Computed values

## clean Ag(111) surface, surface Ag atom (bonded to 9 Ag, and to Al of the adsorbate; level with the adsorbate-free surface's top heavy atom; one of 3 alike) beside the adsorbed product of the step AlMe3 → AlMe2* + Me*, 0.87 nm⁻² coverage
PBEsol ΔSCF on r²SCAN+rVV10 geometries results
remark: its lab check passed, but had no case like this; the product may have lower forms
Ag 3d5/2 BE (vs. EF, one-point calibration to experiment): 368.36 eV
EB(Ag 3d5/2) − EB(substrate Ag 3d5/2): 0.04 eV